Computed values

[LC-ωPBE-D3(BJ)/SMD//B3LYP-D4 with no outer waters] the aqueous conversion of [Cu(C2F3O2)(H2O)3] (distorted tetrahedral, singlet, ligand bound by 1 carboxyl O) to [Cu(C2F3O2)(H2O)2] (T-shaped, singlet, ligand bound by 1 carboxyl O), balanced by liquid water; ligand, in any protonation state: trifluoroacetate (remark: not checked against measurements): standard Gibbs energy change at 25 °C = -11.2 kJ/mol
[r²SCAN] amorphous oxide with a metal composition of In:Ga:Zn = 10:1:1, O atom (bonded to 4 In at 2.14 to 2.34 Å), quenched sample no. 1, free of defects (remark: such values missed their lab check; a learned potential made the glass): ¹⁷O QCC (C_Q) = 1.05 MHz, quadrupolar asymmetry parameter ηQ = 0.85